[r2SCAN+rVV10] clean Mo(110) surface, MoCl5 adsorbed on a full inhibitor layer of CF3COOH (bound by CF3COOH → C2OF3* + O* + ½ H2; 3.9 per nm²), supercell area of 1.54 nm²: nearest-neighbor distance from the molecule's Cl to inhibitor O = 3.07 Å, precursor Mo height above the top non-hydrogen atom of the undisturbed layer = 1.3 Å, q_Bader of the adsorbed molecule = 0.01 e